crystal & symmetry & case & functional & E_strain [meV/atom] & shear stress [GPa] \\
\hline
rhombohedral AgNO₃ & R3̄c & +4.5% shear strain between [0001] and [11-20] & mBEEF & 0.453 & 0.365 \\